First-principles data

r²SCAN predicts that HfZrSi (P4/mbm) has a volume of 19.0 A^3/atom. r²SCAN predicts that Ni16Nb6Ge3As4 (R-3m) has a shear modulus G of 69 GPa and a modulus of elasticity in tension of 187 GPa. r²SCAN+rVV10 predicts that VRb3TeSe3 (Pnma) has a magnetic moment of 0.00 Bohr magnetons per atom. r²SCAN+rVV10 gives a (30-34) slab of ArXe35 (P-6m2) a surface energy γ of 0.07 J m⁻². r²SCAN predicts that the (100) surface of LaCo2Al3 (Cmcm) has a WF of 3.11 eV. r²SCAN predicts that Cr2AlB2 (Cmmm) has an E_form of -0.39 eV atom⁻¹. the study of adsorption in HSE06+D4 (starting from r²SCAN's structures) predicts that a (13-1) slab of IrGa2Cu3O6 (C2/m) has an adsorption energy E_ads of H2O calculated using HSE06 with the D4 dispersion correction of -1.42 eV. r²SCAN predicts that Ni6Al2C (Fm-3m) has a shear modulus G of 62 GPa and a modulus of elasticity in tension of 170 GPa.